Computed values

crystal  functional  remark  result
Al$_2$O$_3$/Y$_3$Ti interface  r2SCAN  a learned potential made the glass  work function Φ of the detached electrode 2.91 eV
HfO$_2$/Nb$_3$Pt interface  r2SCAN  a learned potential made the glass  work function Φ of the detached electrode 3.90 eV; W$_{sep}$ (unrelaxed) 2.95 J/m²
HfO$_2$/CaSi interface  r2SCAN  a learned potential made the glass  work function Φ of the detached electrode 2.71 eV; W$_{sep}$ (unrelaxed) 2.51 J/m²
NbRu on amorphous ZrO2  r2SCAN  a learned potential made the glass  work function Φ of the detached electrode 4.04 eV; W$_{sep}$ (unrelaxed) 3.12 J/m²